We ran transition-state theory on RPBE with r²SCAN+rVV10's prefactor on an isolated Ag adatom on Cu(110) (remark: the same calculation in r2SCAN+rVV10 missed its lab check on barriers) and found that its k$_{hop}$,2 per path, second-easiest direction (T = 25 °C) is 0.49 s⁻¹, its k$_{hop}$,2 per path, second-easiest direction (T = 100 °C) is 180 s⁻¹, its k$_{hop}$,2 per path, second-easiest direction (T = 250 °C) is 150000 s⁻¹ and its k$_{hop}$,2 per path, second-easiest direction (T = 400 °C) is 6.1e+06 s⁻¹.
We ran transition-state theory on RPBE with PBEsol's prefactor on a single Si adatom on W(211) (remark: the same calculation in r2SCAN+rVV10 missed its lab check on barriers) and found that its k$_{hop}$,2 per path, second-easiest direction (T = 25 °C) is 1.5e-15 s⁻¹, its k$_{hop}$,2 per path, second-easiest direction (T = 100 °C) is 5e-10 s⁻¹, its k$_{hop}$,2 per path, second-easiest direction (T = 250 °C) is 0.0010 s⁻¹ and its k$_{hop}$,2 per path, second-easiest direction (T = 400 °C) is 3.2 s⁻¹.
When an isolated Ge adatom on the bare InP(110) surface is calculated with transition-state theory on PBEsol with r²SCAN+rVV10's prefactor (remark: the same calculation in r2SCAN+rVV10 missed its lab check on barriers; the prefactor is assumed, and may be tenfold off), the k$_{hop}$,2 per path, second-easiest direction (T = 25 °C) is 4.0 s⁻¹, the k$_{hop}$,2 per path, second-easiest direction (T = 100 °C) is 970 s⁻¹, the k$_{hop}$,2 per path, second-easiest direction (T = 250 °C) is 510000 s⁻¹ and the k$_{hop}$,2 per path, second-easiest direction (T = 400 °C) is 1.6e+07 s⁻¹.
We ran transition-state theory on RPBE with r²SCAN+rVV10's prefactor on a single zinc adatom on the bare NiSi(010) surface indexed in the Pnma setting with b as the smallest lattice parameter (remark: the same calculation in r2SCAN+rVV10 missed its lab check on barriers; probably depends on the cell's size; the thin slab distorts; the surface is metastable, as it has a lower form) and found that its k$_{hop}$,2 per path, second-easiest direction (T = 25 °C) is 0.017 s⁻¹, its k$_{hop}$,2 per path, second-easiest direction (T = 100 °C) is 13 s⁻¹, its k$_{hop}$,2 per path, second-easiest direction (T = 250 °C) is 25000 s⁻¹ and its k$_{hop}$,2 per path, second-easiest direction (T = 400 °C) is 1.6e+06 s⁻¹.